Simulation summary

## 2H-tungsten(IV) telluride (P6_3/mmc), Sn substituting for Te (SnTe), 1-in-16 replacement
DFT-LDA results
net spin magnetisation per cell: 0.003 μB
largest single-site spin moment (m_max): 0.000 μB

## MgCd2ZnO4 (Cm), neutral Cd vacancy (site 4 of 4), 32-atom cell
r2SCAN+D3(BJ) results
net spin magnetisation per cell: 2 μB
largest single-site spin moment (m_max): 0.424 μB

## HfMo2CrN4 (Pm), neutral N vacancy (site 4 of 8), 32-atom cell
HSE06 hybrid DFT results
net spin magnetisation per cell: 0.127 μB
largest single-site spin moment (m_max): 2.522 μB

## Ag3 As2 K3 (R-3m), Ge substituting for As (GeAs), 1-in-8 replacement
r2SCAN meta-GGA results
net spin magnetisation per cell: 1 μB
largest single-site spin moment (m_max): 0.223 μB

## Cs4 O4 Rh1 (I4/m), F substituting for O (FO), 1-in-16 replacement
DFT (PBEsol) results
remark: not the ground state; doubtful: two programs disagree under PBEsol
net spin magnetisation per cell: 9 μB

## Ba3SrRu2O9 (P-3m1), Mn substituting for Ru, 1 in 6
HSE06 hybrid DFT results
remark: doubtful
net spin magnetisation per cell: 0.999 μB
largest single-site spin moment (m_max): 2.890 μB

## Mg1 O4 Zn3 (Pmc2_1), P substituting for O (PO) (site 3 of 4), 1-in-16 replacement
mBEEF results
remark: doubtful
net spin magnetisation per cell: 1 μB

## silicon(IV) oxide (Pnnm), N substituting for O (NO) (site 1 of 3), 3.12% N substitution
TASK results
net spin magnetisation per cell: 1 μB
largest single-site spin moment (m_max): 0.614 μB